First-principles data

1. RuCuAl [F-43m]: vdW-DF2 (remark: doubtful) polycrystalline P-wave velocity 4.495 km s⁻¹, polycrystalline transverse sound velocity 1.022 km s⁻¹, elastic-constant Debye temperature T_D 136.4 K
2. monoclinic In2AlP2As [Cm]: PBEsol polycrystalline P-wave velocity 5.069 km s⁻¹, polycrystalline transverse sound velocity 2.773 km s⁻¹, elastic-constant Debye temperature T_D 317.3 K
3. half-Heusler TiFeTe: MACE-MPA-0 (machine-learned potential) polycrystalline P-wave velocity 5.805 km s⁻¹, polycrystalline transverse sound velocity 2.727 km s⁻¹, elastic-constant Debye temperature T_D 360.1 K
4. rock salt tin(II) sulfide: LDA polycrystalline P-wave velocity 4.576 km s⁻¹, polycrystalline transverse sound velocity 2.567 km s⁻¹, elastic-constant Debye temperature T_D 299.0 K [observed: SnS (Pnma): longitudinal speed of sound = 3715 m/s (ultrasonic pulse echo), transverse speed of sound = 1701 m/s (ultrasonic pulse echo); SnS (orthorhombic layer, Pnma): Debye temperature = 300 K (calorimetric, three-dimensional Debye fit over narrow temperature range)]
5. CsOs2S6 [Fd-3m]: PET-OMat-S (machine-learned potential) polycrystalline P-wave velocity 4.532 km s⁻¹, polycrystalline transverse sound velocity 2.491 km s⁻¹, elastic-constant Debye temperature T_D 281.6 K
6. rock salt yttrium mononitride [Fm-3m]: PET-OMat-S (machine-learned potential) polycrystalline P-wave velocity 7.336 km s⁻¹, polycrystalline transverse sound velocity 4.526 km s⁻¹, elastic-constant Debye temperature T_D 606.2 K
7. zinc blende SiGe: GFN1-xTB (tight binding) polycrystalline P-wave velocity 5.969 km s⁻¹, polycrystalline transverse sound velocity 3.297 km s⁻¹, elastic-constant Debye temperature T_D 383.8 K
8. monoclinic Ga5AlN6 (gallium aluminum nitride) [Cm]: PBE polycrystalline P-wave velocity 7.607 km s⁻¹, polycrystalline transverse sound velocity 4.401 km s⁻¹, elastic-constant Debye temperature T_D 643.1 K
9. C15 CaAl2 [Fd-3m]: MACE-MPA-0 (machine-learned potential) polycrystalline P-wave velocity 6.728 km s⁻¹, polycrystalline transverse sound velocity 4.085 km s⁻¹, elastic-constant Debye temperature T_D 485.7 K
10. cubic germanium monoselenide: PET-OMat-S (machine-learned potential) polycrystalline P-wave velocity 4.052 km s⁻¹, polycrystalline transverse sound velocity 2.395 km s⁻¹, elastic-constant Debye temperature T_D 278.6 K
11. cubic cobalt monoxide [Fm-3m]: PET-OMat-S (machine-learned potential) (remark: not the ground state) polycrystalline P-wave velocity 6.356 km s⁻¹, polycrystalline transverse sound velocity 3.308 km s⁻¹, elastic-constant Debye temperature T_D 513.8 K [observed: longitudinal speed of sound = 6.541 km/s (rock salt, single crystal, 295 K, Hill average from single-crystal constants, ultrasonic pulse), transverse speed of sound = 3.348 km/s (rock salt, single crystal, 303 K, Hill average from single-crystal constants, ultrasonic pulse), Debye temperature = 513 K (298 K, from elastic constants)]
12. cubic intermetallic CuAl3 [Pm-3m]: LDA polycrystalline P-wave velocity 6.133 km s⁻¹, polycrystalline transverse sound velocity 3.055 km s⁻¹, elastic-constant Debye temperature T_D 421.0 K